compound & symmetry & case & functional & remark & average distance between the defect P atom and 4 neighboring Zn atoms [Å] \\
\hline
wurtzite zinc oxide & P6$_{3}$mc & substitutional P on the O site (P$_\text{O}$), Cs geometry, charge q = 0 & PBEsol at r2SCAN's lattice & may depend on the cell's size and k-points & 2.246 \\